The neutral Ni vacancy in trigonal NiPt3Co2 in P-3, No. 147 (36-atom cell, from the pure elements) was studied in HSE (remark: doubtful: it includes the strain energy of another functional's geometry), where its E_form equals 1.3 eV.
A neutral Zn antisite on the Ca site (site 1 of 2) in orthorhombic ZnCa3O4 in Pmn2_1, No. 31 (32-atom cell, from the pure elements) was studied in GGA-PBEsol, where its E_form equals 3.3 eV.
Within rVV10, the neutral Te vacancy (site 3 of 4) in orthorhombic VMo2WTe8 in Pmm2, No. 25 (24-atom cell, from the pure elements) (remark: doubtful: the cell, or its vacuum, may be too small for this result) is found to have an E_form of 1.7 eV.
A neutral Li interstitial in La3CdAlS7 in P63 (24-atom cell, from the pure elements) was studied in SevenNet-l3i5 (machine-learned potential), where its E_form equals -0.7 eV.
Within HSE, a neutral Te-on-Se antisite (site 2 of 3) in TaWSe3Te in Imm2 (24-atom cell, from the pure elements) (remark: doubtful: it includes the strain energy of another functional's geometry) is found to have an E_form of 0.7 eV.
A neutral Se vacancy (site 1 of 3) in HfPt2S3Se3 in P3m1 (36-atom cell, from the pure elements) was studied in LDA (remark: doubtful: it includes the strain energy of another functional's geometry), where its E_form equals 2.2 eV.
Within r2SCAN+rVV10, the neutral Zn vacancy (site 3 of 3) in monoclinic Zn6Fe6Hf in C2/m, No. 12 (26-atom cell, from the pure elements) (remark: doubtful: it includes the strain energy of another functional's geometry) is found to have an E_form of 1.7 eV.
Within r2SCAN+rVV10, a neutral Co-on-Cr antisite in CrCo4Ga3 in P4/mmm (32-atom cell, from the pure elements) is found to have an E_form of -0.1 eV.
Within GGA-PBEsol, a neutral Ir-on-In antisite in IrIn2 in Fm-3m (24-atom cell, Ir-rich) (remark: doubtful) is found to have an E_form of 1.6 eV.
Within LDA, the neutral Sb vacancy in rhombohedral ScMg2SbO6 in R3, No. 146 (40-atom cell, from the pure elements) (remark: doubtful: it includes the strain energy of another functional's geometry) is found to have an E_form of 13.1 eV.
A neutral K interstitial in RbKAuP in Amm2 (32-atom cell, from the pure elements) was studied in GGA-PBEsol (remark: doubtful), where its E_form equals 2.0 eV.
Within HSE, neutral interstitial H in orthorhombic Ga4InN5 in Imm2, No. 44 (30-atom cell, from the pure elements) (remark: doubtful: it includes the strain energy of another functional's geometry) is found to have an E_form of 2.6 eV.
Within r2SCAN+rVV10+SOC, the neutral In vacancy in tetragonal In2ZnRh2 in P4/mbm, No. 127 (30-atom cell, from the pure elements) (remark: doubtful) is found to have an E_form of 2.1 eV.
Within BEEF-vdW, a neutral In vacancy in In2AlPAs2 in I-4m2 (30-atom cell, from the pure elements) (remark: doubtful: it includes the strain energy of another functional's geometry) is found to have an E_form of 3.2 eV.
The neutral Cu vacancy in cubic Cu4AgGd in F-43m, No. 216 (24-atom cell, from the pure elements) was studied in GGA-PBEsol, where its E_form equals 1.1 eV.
Within rev-vdW-DF2, a neutral Se vacancy (site 1 of 3) in W3VS5Se3 in Pm (24-atom cell, from the pure elements) (remark: doubtful: it includes the strain energy of another functional's geometry) is found to have an E_form of 3.0 eV.